| crystal | space group | system | theory | work function [eV] |
|---|---|---|---|---|
| LaCu2InGe(100) surface | P4/nmm, No. 129 | slab thickness = 8.5 Å | DFT-r2SCAN | 3.94 |
| V5Cu(010) surface | Cmmm, No. 65 | slab thickness = 6.0 Å | DFT-HSE06 | 4.84 |
| CaNiSi3 | I4mm | (100) surface, 4.0 Å film | HSE12s | 4.20 |
| Fe3Co2Ni7(001) surface | C2, No. 5 | slab thickness = 6.0 Å | DFT-r2SCAN | 5.09 |